amorphous InGaZnO4 cooled from the melt at 3 K/ps, O atom (neighbours Ga at 1.83 Å (which has 3 O), Zn at 1.92 Å (4 O), In at 2.08 Å (5 O); 2.78 Å from the defect) at an O vacancy (charge +1; the missing O was bonded to 2 Ga and 1 Zn; nearest metals Ga at 1.6 Å, Zn at 1.7 Å, Ga at 2.1 Å, Zn at 3.6 Å and Zn at 3.6 Å) / DFT-r2SCAN (remark: not checked against measurements; a learned potential made the glass; this form is never the stable one in HSE06) / isotropic hyperfine interaction constant of the ¹⁷O nucleus -32.5 MHz / ¹⁷O hyperfine tensor eigenvalue closest to zero -23.1 MHz / principal ¹⁷O hyperfine coupling constant of intermediate magnitude -23.5 MHz / ¹⁷O hyperfine tensor eigenvalue of greatest magnitude -51.0 MHz